Simulation summary

[r²SCAN+rVV10] Rh2SnTe (No. 14): volume per atom = 19 Å3/atom
[r²SCAN+rVV10] Cd2Zn (No. 164): volume per atom = 19 Å3/atom
[PBE0] Ba7Ca8Be(O2)16 (No. 1), spin-unpolarized: volume per atom = 15 Å3/atom
[r²SCAN+U] WSiO4 (No. 63): volume per atom = 12 Å3/atom